| compound | system | method | remark | result |
|---|---|---|---|---|
| bare (110) face of tungsten | reaction [C8H17S]* + MoCl5 → Cl* + [C8H17S]MoCl4* at a full inhibitor layer of 1-octanethiol (bound by OctSH → C8H17S* + ½ H2; 6.1 per nm²), less one molecule per cell,, lateral cell area 1.48 nm², under 10 Pa of gas | transition-state theory on optB88-vdW//r2SCAN+rVV10 | not checked against measurements; from a constrained structure, not a true saddle; the adsorbed precursor is ionized, so this holds only at about one per cell; the separated products may be too high; the top may be a constrained point on the way into the layer; with estimated vibrations | log10 of the net rate per site in s⁻¹ at 250 °C, for this reaction in the absence of competing ones 1.6; log10 of the net rate per site in s⁻¹ at 400 °C, for this reaction in the absence of competing ones 1.0; log10 of the net rate per site in s⁻¹ at 550 °C, for this reaction in the absence of competing ones 0.7 |
| amorphous WO3 slab with a surface OH density of 4.1 per nm², modeling the native oxide on tungsten | reaction O-H* + Ru(EtCp)2 → O-Ru(EtCp)* + EtCpH (Ru(EtCp)2 = bis(ethylcyclopentadienyl)ruthenium) at a full inhibitor layer of 3-hexyne (bound by hexyne + H* → C6H11*; 2.7 per nm²), less one molecule per cell,, 1.46 nm² supercell | rev-vdW-DF2//r2SCAN+rVV10 | not checked against measurements; from a constrained structure, not a true saddle; one patch of a glass that a learned potential made | ΔE‡ relative to the separated reactants 1.23 eV; Ea from the adsorbed state 2.08 eV; shift of the transition-state energy by the inhibitor, inhibited less uninhibited surface, each at its best site 1.23 eV |